First-principles data

Tl2SeBr6 (I4/m) by r2SCAN+rVV10 -> elastic stiffness C11 39.0 GPa, elastic stiffness C12 9.3 GPa, elastic stiffness C13 18.8 GPa, elastic stiffness C33 29.1 GPa, elastic stiffness C44 6.8 GPa, elastic stiffness C66 4.2 GPa
rhombohedral ScZr2Zn9 (R-3m) by r²SCAN -> elastic stiffness C11 177 GPa, elastic stiffness C12 67.7 GPa, elastic stiffness C13 69.9 GPa, elastic stiffness C33 181 GPa, elastic stiffness C44 61.7 GPa, elastic stiffness C14 -1.9 GPa
cubic magnesium fluoride (MgF2) (Pa-3) by r²SCAN -> elastic stiffness C11 203 GPa, elastic stiffness C12 72.3 GPa, elastic stiffness C44 61.9 GPa
tetragonal Sr5Ag2Zn (I4/mcm) by r²SCAN -> elastic stiffness C11 37.6 GPa, elastic stiffness C12 15.9 GPa, elastic stiffness C13 17.3 GPa, elastic stiffness C33 31.4 GPa, elastic stiffness C44 12.7 GPa, elastic stiffness C66 13.4 GPa